Simulation summary

Q: What does B3LYP give for CsGdZnTe3 (Cmcm) (remark: in its own antiferromagnetic order)?
A: The net magnetic moment is 0.0 μB/atom.

Q: What does PBE0 give for rocksalt samarium monotelluride (Fm-3m, cubic) (4f electrons treated as valence)?
A: The net magnetic moment is 3.0 μB/atom.

Task: estimate the r²SCAN0 result for covellite CuS (P63/mmc).
Answer: net magnetic moment 0.0 μB/atom

Task: estimate the rVV10 result for Pd2TiIn (Fm-3m).
Answer: net magnetic moment 0.0 μB/atom

Q: What does optB86b-vdW give for Heusler GaMnRu$_2$ (Fm-3m, cubic) (remark: in its own antiferromagnetic order)?
A: The net magnetic moment is 0.0 μB/atom.

Q: What does DFT-LDA give for perovskite erbium orthoferrite (remark: 4f moments left out)?
A: The net magnetic moment is 0.2 μB/atom.

Task: estimate the HSE06+D3 result for Er-211 (Er211) (remark: in its own antiferromagnetic order; 4f moments left out).
Answer: net magnetic moment 0.0 μB/atom

Q: What does BEEF-vdW give for inverse spinel cobalt ferrite (Imma, orthorhombic)?
A: The net magnetic moment is 0.4 μB/atom.
Experimentally, CoFe2O4 (spinel, Fd-3m) has a saturation moment per atom of 0.529 μB.

Task: estimate the vdW-DF2 result for Heusler SnNiCu$_2$.
Answer: net magnetic moment 0.0 μB/atom

Q: What does HSEsol give for Ba2NiWO6 (Fm-3m) (remark: in its own antiferromagnetic order)?
A: The net magnetic moment is 0.0 μB/atom.

Q: What does GGA-PBE give for spinel mercury chromium sulfide?
A: The net magnetic moment is 0.9 μB/atom.
When HgCr2S4 (Fd-3m) is measured, the saturation moment per atom is 0.78 μB (spinel, in a saturating field, metamagnetic, spiral order in zero field).

Task: estimate the r²SCAN+rVV10 result for kagome-staircase nickel orthovanadate.
Answer: net magnetic moment 0.2 μB/atom